Simulation summary

1. YBiO2Cl2 (space group Imma), (001) surface: HSE06, with the vacuum from r2SCAN+rVV10 ionization energy I from DFT-HSE06 7.94 eV, electron affinity χ calculated with HSE06 3.04 eV
2. CaIn2Te4 (space group #66): HSE theoretical minimum vertical gap between the valence and conduction bands 1.82 eV